We ran HSE06 on a pair made of a carbon vacancy defect and a boron-on-silicon substitution in 3C-SiC and found that its binding energy (positive if they attract) (Fermi level at the valence band's top) is 1.94 eV, its binding energy (positive if they attract) (Fermi level at mid-gap) is 2.34 eV, its binding energy (positive if they attract) (Fermi level at the conduction band's bottom) is 1.46 eV and its binding energy (positive if they attract) (between neutral defects) is 3.29 eV.
When interstitial V in zircon-type ScVO4 in I41/amd (in the growth that favours it most) is calculated with r2SCAN with HSE06 band edges (remark: further charges may be stable), the formation energy with Fermi level in mid gap is 0.15 eV.
We ran r²SCAN on the (111) face of Sr3Rh8B6 in Fmmm, #69 (outermost layer a half-occupied layer of Sr, subsurface Rh) and found that its outer atoms move out from slab middle (Sr) is 0.02 Å.
We ran HSE06 on the (10-10) surface of BaSi4O9 in P321 (ending in O over SiO, from the bulk band edges) and found that its ionization energy is 9.09 eV.
We ran r2SCAN with HSE06 band edges on Ga vacancy in Ba4Ga2O7 in P21/c (site 4e at 0.07 0.07 0.2, in the growth that favours it most) and found that its formation energy with Fermi level at valence band top (charge +3) is -0.41 eV, its formation energy with Fermi level at valence band top (charge +2) is 0.00 eV, its formation energy with Fermi level at valence band top (charge +1) is 0.96 eV, its formation energy with Fermi level at valence band top (charge 0) is 2.47 eV, its formation energy with Fermi level at valence band top (charge -1) is 4.08 eV and its formation energy with Fermi level at valence band top (charge -2) is 6.67 eV.
We ran r2SCAN with HSE06 band edges on Mg on Ag's site in Ag2MgSnS4 in P-42m (in the growth that favours it most) (remark: further charges may be stable) and found that its formation energy with Fermi level at valence band top (charge +1) is -0.52 eV.
We ran r2SCAN+U on the (100) face of VF3 in C2/c, #15 (outermost layer a half-occupied layer of F, subsurface F and V) and found that its surface energy is 0.73 J/m2.
We ran r2SCAN with HSE06 band edges on Li on Zn's site in 4H-ZnS in P63mc (site 2b at 1/3 2/3 0.25, in the growth that favours it most) (remark: further charges may be stable) and found that its formation energy with Fermi level in mid gap is -0.17 eV.
When a neutral calcium vacancy defect in Ca2MgO3 in P-3m1, #164 (Ca-rich conditions) is calculated with r²SCAN, the formation energy is 8.73 eV.
When As vacancy in SrZn2(AsO4)2 in P21/c (site 4e at 0.45 0.7 0.06, in the growth that favours it most) is calculated with r2SCAN with HSE06 band edges, the formation energy with Fermi level at valence band top (charge -3) is 16.30 eV, the formation energy with Fermi level at valence band top (charge -4) is 21.43 eV and the formation energy with Fermi level at valence band top (charge -5) is 25.94 eV.
When a silicon-on-nitrogen substitution in Al6C3N2 in R-3m, #166 (defect formation energy minimized over growth conditions) is calculated with r2SCAN with HSE06 band edges, the formation energy with Fermi level in mid gap is 3.24 eV.
When an interstitial hydrogen atom in γ-Ca2SiO4 in Pnma, #62 (defect formation energy minimized over growth conditions) is calculated with r2SCAN with HSE06 band edges, the formation energy with Fermi level at valence band top (charge +1) is -1.81 eV and the formation energy with Fermi level at valence band top (charge -1) is 5.65 eV.